First-principles data

Compound  Space group  Case  Theory  Remark  CBM effective mass [mₑ]
monoclinic Be2Se3Te3Zn4  Cm  -  DFT (PBE)  -  0.16
tetragonal BiIO  P4/nmm  -  DFT-LDA  -  0.25
tetragonal AgAl2F8Tl  I4/mmm  -  DFT (PBE)  -  1.53
orthorhombic Cd3HgSeTe4Zn  C222  -  DFT (r2SCAN)  -  0.07
YInGa4Sc2N8  I-4m2  -  DFT (PBE)  -  0.24
2H-MoTe2  P6_3/mmc  free-standing 2D crystal, 3 layers  DFT-LDA  -  0.52
orthorhombic GeSi4Sn  Imm2  -  DFT (PBEsol)  doubtful: the gap is so narrow that the bands may be inverted  0.28
Pb5SeTe4  R-3m  -  DFT (PBEsol)  doubtful  0.12
O3PbSe  -  free-standing 2D crystal  DFT (PBEsol)  -  1.06
monoclinic LaO8Ta2Y  C2  -  DFT (PBEsol)  -  1.34
triclinic N4NbO4Ta3  P1  -  DFT (r2SCAN)  doubtful  1.80
rhombohedral ordered InSe0.5S0.5  R3m  free-standing 2D crystal, 2 layers  r2SCAN+D3(BJ)  -  0.21
orthorhombic Br2Cl3Cs2IPb2  Pmm2  -  DFT (r2SCAN)  -  0.27
cubic ordered Cs0.25Rb0.75H  Pm-3m  -  PBE+D3  -  0.49
monoclinic GeHfN8Si4  Pm  -  DFT (PBEsol)  -  0.60
AlIn3O6  R3  -  mBJ  -  0.30
trigonal GaLa3Sc2Te9  P31m  -  PBE+D3(BJ)  -  0.60
orthorhombic ordered Sn0.5Si0.5O2  C222_1  -  DFT (r2SCAN)  -  0.54
orthorhombic Li2NaO2Rb  Pmn2_1  -  PBEsol+D3(BJ)  -  0.45
SnZrS4  -  sheet  DFT (PBEsol)  doubtful: the gap is so narrow that the bands may be inverted  0.36
monoclinic ordered Sc0.5In0.5N  C2/m  -  DFT (PBE)  -  0.59
monoclinic Nb4O15Ta2  Cm  -  DFT (PBEsol)  doubtful  1.46
monoclinic CrPS4  C2/m  -  DFT-LDA  -  1.24
Sb2S3  R-3m  sheet, 1 layer  PBE+D3  -  0.16